{"compound": "magnesium oxide (MgO)", "space_group": "Fm3̄m", "system": "O primary knock-on atom (PKA), struck atom bonded to 6 Mg, 35.7 eV transferred, single event, 184 atoms per cell, 0 K, initial momentum along [0.59 -0.85 -1], 46° off the direction to a bonded atom, Mg lying 3.5 Å downrange at a lateral offset of 0.8 Å", "method": "r2SCAN molecular dynamics", "number of surviving Mg vacancies": 0.00, "number of surviving O vacancies": 1, "residual misplaced atom count (interstitial, shifted or anti-site)": 2, "number of replacement atoms (excluding antisites)": 1, "final PKA distance d_final from its starting site [angstrom]": 2.9}